HISS gives H_i defect in amorphous In-Ga oxide, cation ratio In:Ga = 3:1 (mean over samples) (remark: a learned potential made the glass; not checked against measurements; some of its traps are shallow in r2SCAN, and may ionise in a larger cell) a defect level +1/-1 below EC (positive = below the CBM), with each charge state at its minimum-energy site of -0.49 eV.
r2SCAN on HSE06 geometries gives a C vacancy next to Si-site Ti in 4H-silicon carbide (4H polytype, charge +1, spin 1/2, on the hexagonal site of C and the quasi-cubic site of Si, about Cs symmetry, nucleus: C with 4 Si at 1.88 to 1.90 Å, 5.74 Å from the atom with the most spin) an atomic spin population (Voronoi partitioning) of 0.013 electrons.
ωB97X-D3(BJ) gives CuI + SiH2Cl2 → Cu(SiH2Cl)ClI (gas phase, oxidative addition) an activation entropy ΔS‡ at 298 K and 1 bar (triplet pathway, relative to isolated reactants) of -119.8 J/(mol K) and a ZPE correction to ΔH‡ (triplet surface, relative to separated reactants) of -5.4 kJ/mol.
r2SCAN ΔSCF predicts that an O atom (neighbours Zn at 2.02 Å (which has 4 O), Zn at 2.03 Å (4 O), Zn at 2.08 Å (4 O), In at 2.17 Å (6 O)) in a-InZnO (In:Zn = 1:3) (defect-free, quenched sample 4) (remark: not checked against measurements; a learned potential made the glass) has a ΔEB(O 1s) with respect to the pristine-film O average of 0.26 eV.
ωB97M-V//PBE0-D3(BJ) predicts that the gas-phase reaction BMe2Cl → BMe2 + Cl (remark: not checked against measurements) has a bond dissociation energy at 298 K (as an enthalpy) of 528.3 kJ/mol, a G(products) − G(reactants) at 298 K and 1 bar of 486 kJ/mol, a G(products) − G(reactants) at 500 K and 1 bar of 456 kJ/mol and a G(products) − G(reactants) at 700 K and 1 bar of 427 kJ/mol.
ωB97M(2)//PBE0-D3(BJ) predicts that the gas-phase reaction Al(N(CH3)2)Cl2 → AlHCl2 + CH3NCH2 (remark: not checked against measurements) has a reaction enthalpy at 298 K of 184.4 kJ/mol.
DFT-LDA gives P42/nmc ZrO2 containing 12.5 cation% Y, 6.25 cation% Ce and compensating vacancies on 3.12% of O sites (stress-free, one quasi-random Zr26Y4Ce2O62 cell) (remark: not checked against measurements) a calculated band gap (counting any defect levels) of 2.20 eV.
ωB97X-D3(BJ) gives gaseous ReCl2⁺ (quintet, cation of: rhenium dichloride) a centre-to-ligand Re–Cl distance of 2.157 Å and an angle Cl-Re-Cl of 120 °.
HSE06 on r2SCAN+rVV10 geometries predicts that a free-standing (100) film of 5 cation layers cut from rutile (P42/mnm) TiO2 (bare) (remark: not checked against measurements; these methods wrongly put other TiO2 phases below rutile) has a formation energy from the bulk rutile polymorph (P42/mnm) of 270.1 meV per cation.
r2SCAN on r2SCAN+rVV10 geometries gives a C atom (bonded to 3 H and Al; one of 3 alike) of intact adsorbed AlMe3 on (111) surface of TiN with a full oxygen overlayer where the next nitrogen layer would lie and hydrogen on every third oxygen atom (coverage 1.08 per nm²) (remark: an idealized termination) a ground-state q_Bader(C) of -0.71 e.
ωB97M-V//ωB97X-D3(BJ) predicts that the NbO2⁻ + Br dissociation channel of electron attachment to an isolated NbO2Br molecule (remark: not checked against measurements; spin-contaminated) has a 0 K thermochemical limit for the reaction of 2.31 eV.
r2SCAN on PBEsol geometries gives vacancies created by randomly removing V atoms in vanadium disilicide (VSi2) (space group P6222) (5.8 per 100 lattice sites, or 17% of the V sites) an approximate percentage of the projected density of states at EF on V atoms of 85 % and an approximate percentage of the projected density of states at EF on Si atoms of 15 %.
r2SCAN+rVV10 predicts that Sn(NMe2)4 adsorbed on bare amorphous InGaZnO4 (coverage 0.86 per nm², intact) (remark: one small patch, and a learned potential made the glass) has an adsorbate net charge from Bader analysis of 0.24 e and an adsorption-induced vacuum level shift of -1.42 eV.
r2SCAN meta-GGA gives Ge-site Ta in GeSi3 (space group P-4m2) (an ordered alloy) (remark: may be far off, from a poor partition) a Bader charge of the Ta atom in charge state +1 of 0.92 e, a Bader charge of the Ta atom in charge state 0 of 0.95 e and a Bader charge of the Ta atom in charge state -1 of 0.89 e.
PBEsol ΔSCF on r2SCAN+rVV10 geometries gives a surface O atom (bonded to H and Si, and to Hf of the adsorbate; level with the adsorbate-free surface's top heavy atom) beside the adsorbed product of the step O-Hf(NEtMe)3* + tBuOH → O-Hf(NEtMe)2(OtBu)* + HNEtMe (earlier: Hf(NEtMe)4 binds at O-H and loses NEtMe as HNEtMe) on α-cristobalite SiO2(101) slab with single (Q3) silanols at a coverage of 4.9 nm⁻² (coverage 0.61 per nm²) (remark: its lab check passed, but had no case like this; the product may have lower forms) an O 1s core-electron binding energy (CEBE) from the adsorbate-free substrate's vacuum level on a scale anchored to one measured line of 538.67 eV and a binding energy offset of the oxygen 1s photoemission peak from the substrate's own peak of 0.73 eV.
HSE06 hybrid DFT predicts that Sb-substituted wurtzite GaN (8.33% cation-site substitution) (stress-free, one quasi-random Ga44Sb4N48 cell) (remark: not checked against measurements) has a longitudinal sound velocity v33^D of 7.56 km s⁻¹.